DFT results

| formula | symmetry | method | bulk elastic modulus [GPa] |
|---|---|---|---|
| Mg2V3O8 | P6_3mc, #186 | r2SCAN+U | 152 |
| CaZn2N2 | P-3m1 | DFT (r2SCAN) | 134 |
| TaSe3 | P2_1/m, #11 | r2SCAN+rVV10 | 49 |
| Ti2Ag5 | I4/mmm | DFT (r2SCAN) | 110 |
| CoP2O7 | P2_1/c, #14 | r2SCAN+U | 88 |
| Ru5Ir4 | I4/mmm, #139 | DFT (r2SCAN) | 357 |
| NdCuAg | C2/m, #12 | DFT (r2SCAN) | 77 |
| ordered Ga0.25Al1.75O3 | R-3, #148 | r2SCAN+rVV10 | 257 |
| Sc3Mg2Pd3 | P6_3/mcm, #193 | DFT (r2SCAN) | 84 |
| EuGaSn | P6_3/mmc, #194 | DFT (r2SCAN) | 47 |
| La7Rh3 | P6_3mc, #186 | DFT (PBEsol) | 51 |
| Ba3Ga3NbSi2O14 | P321 | DFT (r2SCAN) | 99 |
| ZnSb2O4 | P4_2/mbc, #135 | DFT (r2SCAN) | 54 |
| BaSrCeBiO6 | P-1, #2 | r2SCAN+rVV10 | 121 |
| Na4CoO3 | Cc | r2SCAN+U | 52 |
| Mn4RhS8 | C2/m | DFT (r2SCAN) | 59 |
| Na2Tl3Cd2Te5 | C2/m, #12 | r2SCAN+rVV10 | 24 |
| Pd2SnAs | P2_1/c, #14 | DFT (r2SCAN) | 114 |
| Sr3Ir | Cmcm, #63 | DFT (r2SCAN) | 22 |
| Cd3Nb6O11 | P-3m1 | r2SCAN+rVV10 | 190 |
| LiScSi2 | Cmcm, #63 | DFT (r2SCAN) | 49 |
| Fe3GaN | R-3m, #166 | DFT (r2SCAN) | 163 |
| Hf8C5 | R-3m, #166 | DFT (r2SCAN) | 178 |
| LiSnP | R-3m | r2SCAN+rVV10 | 48 |
| Ca2Hf3O8 | C2/m, #12 | DFT (r2SCAN) | 126 |
| Rb2S3 | Cmc2_1, #36 | DFT (PBEsol) | 15 |
| ScFeAl | Cmcm, #63 | DFT (r2SCAN) | 99 |
| Sr6YSc(BO3)6 | R-3, #148 | DFT (r2SCAN) | 78 |
| Fe3Al13 | R3c, #161 | DFT (r2SCAN) | 127 |
| AgAlGeSe4 | I-4, #82 | r2SCAN+rVV10 | 40 |
| Ba4SnSb | I4mm, #107 | DFT (r2SCAN) | 23 |
| Ta4GeB | P4/mcc | DFT (r2SCAN) | 232 |